Calculated properties

* trigonal LiNiGa [P-3m1]: r2SCAN meta-GGA elastic shear modulus 50 GPa, Young's modulus 127 GPa